Calculations on a nearest-neighbor Be<sub>Si</sub>–Cl<sub>C</sub> pair in 4H-SiC (4H polytype, charge 0, spin 1/2, on the hexagonal site of C and the quasi-cubic site of Si, about C1 symmetry, nucleus: C with 4 Si at 1.88 to 1.90 Å, 4.4 Å from the atom with the most spin) with DD-PBE0 on HSE06 geometries yield an isotropic ¹³C hyperfine coupling constant of 24.8 MHz, a dipolar part of the ¹³C hyperfine interaction, (A∥ − A<sub>iso</sub>)/2 of 1.52 MHz and a local spin population from Voronoi analysis of 0.016 electrons.

Calculations on Li on C's site in C (Fd-3m) (charge +1, spin 1, about C3v symmetry, nucleus: C with 4 C at 1.54 to 1.57 Å, 4.45 Å from the atom with the most spin, mean of 3 alike) with DFT-HSE06 (remark: may be spin-contaminated) yield an isotropic ¹³C hyperfine coupling constant of -7.90 MHz, a dipolar part of the ¹³C hyperfine interaction, (A∥ − A<sub>iso</sub>)/2 of -1.68 MHz, a local spin population from Voronoi analysis of -0.026 electrons, a net s-electron spin within the atom's projector augmented-wave sphere of -0.003 electrons and an integrated p spin density inside the atomic PAW sphere of -0.018 electrons.